Calculated properties

## SrPd2Si2, (100)-oriented film, approx. thickness 8 Å, Pt instead of the outermost Pd
HISS+SOC results
work function: 3.96 eV